[r²SCAN] InZr2Te4 (indium zirconium telluride) [P2/m, no. 10]: variation of reflectance R with polarisation at 555 nm = 13 points
[r²SCAN] half-Heusler MgNiSb: variation of reflectance R with polarisation at 555 nm = 0 points
[PBEsol] Pr2SbO2 [I4/mmm, no. 139], wavelength: 555, thickness: 200: variation of reflectance R with polarisation at 555 nm = 20 points